* stannite-type CoCu$_{2}$S$_{4}$Si, at 10 GPa: GGA-PBEsol net spin moment 0.0 μB/atom
* HfMn$_{2}$O$_{6}$Ti (space group R3): r²SCAN net spin moment 0.0 μB/atom
* Ba$_{2}$CoO$_{6}$V (space group Pmm2): HSE net spin moment 0.3 μB/atom
* VS2, sheet, -1.5% uniaxial strain along a shortest lattice vector: GGA-PBEsol net spin moment 0.3 μB/atom
* Co$_{4}$NbTa (space group F$\bar{4}$3m), +1% uniaxial strain along [001]: GGA-PBE net spin moment 0.2 μB/atom
* Fe$_{5}$Li$_{2}$Na$_{6}$O$_{10}$ (space group Cm): PBE+U net spin moment 0.8 μB/atom
* Li2NbOsO6 (space group R3), -2.4% biaxial strain in the (0001) plane: GGA-PBEsol net spin moment 0.2 μB/atom
* FeNi$_{4}$Ru$_{3}$ (space group R$\bar{3}$m): GGA-PBE net spin moment 0.5 μB/atom
* Mn$_{3}$Pt (space group Pm$\bar{3}$m): GGA-PBE (remark: not the ground state) net spin moment 0.6 μB/atom
* Bi$_{2}$FeO$_{6}$Sc (space group R3), -0.75% uniaxial strain along [0001]: HSEsol (remark: not the ground state) net spin moment 0.5 μB/atom
* Cr$_{3}$O$_{8}$Si (space group Pmmm), +2.4% uniaxial strain along [001]: GGA-PBEsol net spin moment 0.5 μB/atom
* CaO$_{4}$PbV (space group I4mm): GGA-PBEsol net spin moment 0.1 μB/atom